compound	symmetry	theory	remark	r51^ion [pm/V]	r33^ion [pm/V]	r22^ion [pm/V]	r13^ion [pm/V]
MgAl10O16	R3m	r2SCAN	signs depend on the cell's orientation	0.06	0.06	0.03	0.03